DFT results

r2SCAN gives Hf6PtIn2 (P-62m, #189) a computed E_gap of 0.0 eV. r2SCAN predicts that Pd5AuIn4 (P4/mmm, #123) has a C11 of 150 GPa, a C12 of 135 GPa, a C13 of 132 GPa, a C33 of 162 GPa, a C44 of 59.7 GPa and a C66 of 67.4 GPa. HSE06 gives RbMnSn2Cl8 (P-1) a computed minimum direct band gap of 1.55 eV and a computed energy gap including spin-orbit interaction of 1.43 eV. HSE06 gives Rb2CeBr4Cl2 (C2/m, #12) a computed minimum direct band gap of 2.65 eV and a computed energy gap including spin-orbit interaction of 2.50 eV. r2SCAN predicts that Cs2Hg5 (C2/m, #12) has an imaginary part of the interband dielectric function at 0.5 eV of 41, an imaginary part of the interband dielectric function at 0.75 eV of 26, an imaginary part of the interband dielectric function at 1 eV of 16, an imaginary part of the interband dielectric function at 1.25 eV of 7.5, an imaginary part of the interband dielectric function at 1.5 eV of 5.6 and an imaginary part of the interband dielectric function at 2 eV of 6.7. r2SCAN+rVV10 predicts that RbHgUCl6 (P-31c, #163) has an average QTAIM charge of Rb of 0.91 e, an average QTAIM charge of Hg of 0.11 e, an average QTAIM charge of U of 2.48 e and an average QTAIM charge of Cl of -0.58 e. r2SCAN predicts that Sc2Fe3Ga (R-3m, #166) has a Fe–Fe nearest-neighbor distance of 2.52 angstrom, a Fe–Ga nearest-neighbor distance of 2.53 angstrom and a Sc–Fe nearest-neighbor distance of 2.95 angstrom. r2SCAN predicts that FeNi3 (Cmmm, #65) has a ΔE_f of -0.1 eV/atom.